Simulation summary

[r2SCAN+rVV10] silicon monotelluride (SiTe) (space group Cmc21, no. 36): cell volume per atom = 28.7 A^3/atom
[the RPA on the bulk modulus (on r2SCAN's orbitals)] Ti6O (space group P-31m, no. 162): bulk modulus K calculated within the RPA = 136 GPa
[HSE06] VCaSiO5 (space group P21/c, no. 14): E_form = -2.96 eV per atom
[HSE06] C6H7O2N3 (space group P212121, no. 19): calculated VBM–CBM gap = 1.97 eV